{"compound": "orthorhombic La5Pt2Sn", "space_group": "Fmmm", "system": "neutral La vacancy (V_La) (site 1 of 3), relative to the pure elements, supercell of 32 atoms", "method": "GGA-PBEsol", "formation energy [eV]": 1.21}